DFT results

| crystal | symmetry | theory | V/N [Å3/atom] |
|---|---|---|---|
| Al4SbPS3 | P-6m2, no. 187 | DFT (r2SCAN) | 20.7 |